1. CaTi2O4-type magnesium chromite: r2SCAN+U specific heat at constant volume at 298 K 0.656 J/(g K)
2. ordered MgSe0.75S0.25 (R3m, rhombohedral): r2SCAN+rVV10 specific heat at constant volume at 298 K 0.494 J/(g K)
3. KPd2O3 (R-3m): r2SCAN specific heat at constant volume at 298 K 0.396 J/(g K)
4. ordered Sb2Se0.75S2.25 (P-1, triclinic): r2SCAN+rVV10 specific heat at constant volume at 298 K 0.314 J/(g K)
5. YHfSbO6 (P-31c, trigonal): r2SCAN specific heat at constant volume at 298 K 0.351 J/(g K)
6. Cr2MoSiO6 (P1, triclinic): r2SCAN+U specific heat at constant volume at 298 K 0.543 J/(g K)
7. NH4(HF)4F (I41/a, tetragonal): r2SCAN+rVV10 specific heat at constant volume at 298 K 1.50 J/(g K)
8. SrAg2TiS4 (I222, orthorhombic): r2SCAN specific heat at constant volume at 298 K 0.385 J/(g K)
9. K2Na3P3O10 (C2/c, monoclinic): r2SCAN specific heat at constant volume at 298 K 0.797 J/(g K)
10. Cs2KAgF6 (Fm-3m): r2SCAN specific heat at constant volume at 298 K 0.434 J/(g K)
11. namansilite (NaMnSi2O6): r2SCAN+U specific heat at constant volume at 298 K 0.723 J/(g K)
12. aragonite-type europium(II) carbonate: r2SCAN specific heat at constant volume at 298 K 0.388 J/(g K)
13. YAgP2S6 (P-31c, trigonal): r2SCAN+rVV10 specific heat at constant volume at 298 K 0.476 J/(g K)
14. ZnGa2SeS3 (P1, triclinic): r2SCAN specific heat at constant volume at 298 K 0.415 J/(g K)
15. SmZnPO (R-3m, rhombohedral): r2SCAN specific heat at constant volume at 298 K 0.334 J/(g K)
16. ordered AlSb0.5P0.5 (I-42d, tetragonal): r2SCAN+rVV10 specific heat at constant volume at 298 K 0.418 J/(g K)
17. CdCo2F6 (P-31m): r2SCAN+U specific heat at constant volume at 298 K 0.565 J/(g K)
18. C2H2N8O3Pb (C2/c, monoclinic): r2SCAN+rVV10 specific heat at constant volume at 298 K 0.519 J/(g K)
19. Li2SeO4 (R-3): r2SCAN specific heat at constant volume at 298 K 0.780 J/(g K)
20. Zn3Ga2Se6 (R3, rhombohedral): r2SCAN specific heat at constant volume at 298 K 0.321 J/(g K)
21. ordered CuGa0.5Al0.5S2 (I-42m, tetragonal): r2SCAN specific heat at constant volume at 298 K 0.499 J/(g K)
22. BiAu3O6 (C2/m): r2SCAN specific heat at constant volume at 298 K 0.220 J/(g K)
23. Ba2Mg2As2O (C2/m): r2SCAN specific heat at constant volume at 298 K 0.327 J/(g K)
24. K2Cu3P4O12F4 (P21/c): r2SCAN specific heat at constant volume at 298 K 0.658 J/(g K)